DFT results

According to PW91, a (001) film of Cu<sub>2</sub>Sb (about 12 Å thick, with Sn for the outermost Sb) has a density of states within about 0.2 eV of the Fermi energy of 0.355 states/eV per atom.
According to GGA-PBE, RhB [P63/mmc] has a density of states within about 0.2 eV of the Fermi energy of 0.132 states/eV per atom.
According to GGA-PBEsol, D019 MoCo3 [P63/mmc] has a density of states within about 0.2 eV of the Fermi energy of 0.916 states/eV per atom, a spin polarization near E<sub>F</sub> of -1.90 % and a largest local spin magnetic moment μ<sub>spin</sub> of 0.261 μ_B.
At the PBE+D3(BJ) level, a sheet of Ti2S2Se [P-3m1] (1 layer) (remark: doubtful) shows a density of states within about 0.2 eV of the Fermi energy of 0.686 states/eV per atom.